At the DFT (r2SCAN) level, Co substituting for Si at the asymmetric 61.9° grain boundary (1 -5 5)/(-7 -1 1) (Σ17) in fluorite CoSi2 (lowest arrangement found, 7.93 antisite atoms per nm²) (remark: not checked against measurements; a lower structure may exist) shows a mean segregation energy per antisite atom (segregated state minus substitutional state in bulk CoSi2) of -1.19 eV.